Computed values

When Na on W's site in amorphous WSi2 (mean over sites) is calculated with RPBE on r²SCAN geometries (remark: not checked against measurements; a learned potential made the glass; some hops don't start from their lowest state; some hops differ from the host atom's; only 1 site gave a value; sites were chosen for an easy hop of the host's atom), the binding energy to a neighbouring W vacancy (positive if they attract) is 0.28 eV and the activation energy of the vacancy hop relative to W's own (barrier difference less binding) is -2.23 eV.